Calculations on a substitutional Ge atom adjacent to the Si self-interstitial (Ge_Si–Si_i) in diamond cubic silicon in Fd-3m, cubic (net spin moment: 0 μB for charge +2, 1 μB for charge +1) with r²SCAN (remark: one charge is never the lowest (negative U); this method missed its lab check) yield a double donor level (+/2+) above Ev of 0.43 eV and a double donor level (+/2+) below Ec of 0.34 eV.
With r²SCAN, we obtain for a Si antisite on the C site adjacent to a F interstitial (Si_C–F_i) in 4H-silicon carbide in P6_3mc, hexagonal (most favourable atomic arrangement for each defect charge) (remark: its two charges lie on unlike sites or axes; not checked against measurements) a transition level (−/+) above Ev of 1.14 eV, a ∂(ε(+1/-1) − E_VBM)/∂P of 4 meV/GPa and a ∂(E_CBM − ε(+1/-1))/∂P of -2 meV/GPa.
Calculations on Mg interstitial in a-Y2O3 (lowest-energy site per supercell, averaged over supercells) with DD-PBE0 on r2SCAN geometries (remark: not checked against measurements; a learned potential made the glass; charge or spin leaves the guest in some cells; a charge between them is left out, as it didn't stay on the guest) yield a transition level (0/2+) above Ev of 4.92 eV.
Calculations on substitutional Bi on the Se site (BiSe) in sphalerite zinc selenide with HSE (remark: spin-orbit coupling matters here, and is left out; the host's gap may be too narrow; not checked against measurements) yield a donor level (0/+) above Ev of 0.70 eV, a donor level (0/+) below Ec of 1.72 eV, an acceptor level (−/0) above Ev of 1.25 eV and an acceptor level (−/0) below Ec of 1.17 eV.